Calculated properties

Task: estimate the a collision-limit estimate on r2SCAN-D4//PBE0-D3(BJ) with Lindemann falloff result for the gas-phase reaction ZrCpCl3 → ZrCpCl2 + Cl (remark: not checked against measurements).
Answer: upper bound on the rate constant as log10(k/s⁻¹), 300 °C, 100 Pa N2 -25.6

Task: estimate the a collision-limit estimate on ωB97M(2)//PBE0-D3(BJ) with Lindemann falloff result for the gas-phase reaction AlH(CH3)F → AlHF + CH3 (remark: not checked against measurements).
Answer: upper bound on the rate constant as log10(k/s⁻¹), 300 °C, 100 Pa N2 -15.1